{"compound": "GeBi2Te4", "system": "two-dimensional structure, +6% biaxial strain in its plane", "method": "DFT (PBE)", "strain energy [meV atom⁻¹]": 43.98, "mean in-plane stress (σxx + σyy)/2 (negative in compression) [N/m]": 4.475}
{"compound": "C", "system": "sheet, -2% uniaxial strain in its plane, at right angles to a shortest lattice vector", "method": "non-SCC DFTB+LJ (tight binding)", "lowest Γ-point phonon frequency excluding acoustic modes (imaginary reported as negative) [cm^-1]": 829.9}
{"compound": "ZrTiNbN3", "space_group": "P3m1", "method": "DFT (PBE)", "density of states N(E) averaged over approximately EF ± 0.2 eV [states/eV per atom]": 0.419}
{"compound": "Hf2ZrBa3O9", "space_group": "P-3m1", "method": "DFT (PBEsol)", "remark": "doubtful", "directionally averaged hole effective mass (harmonic mean) [m_e]": 1.209}
{"compound": "HfTi2Si2", "space_group": "I4/mmm", "system": "+1.2% biaxial strain in the (110) plane", "method": "PET-OMat-S (machine-learned potential)", "strain energy [meV atom⁻¹]": 4.128, "mean in-plane stress σ∥ (positive = tensile) [GPa]": 3.161}
{"compound": "AlGa3Y2N6", "space_group": "P3m1", "system": "on the lattice of Sc2Ga3AlN6", "method": "PBE0", "theoretical VBM–CBM gap [eV]": 2.75}
{"compound": "Ge4NH4Br", "system": "sheet", "method": "HSE06@PBE", "remark": "doubtful", "VBM depth below vacuum [eV]": 5.07}
{"compound": "Pb2CuTeO6", "space_group": "I4/m", "system": "+2% biaxial strain in the (001) plane", "method": "PBE+U", "magnetic moment per atom [Bohr magnetons per atom]": 0.10}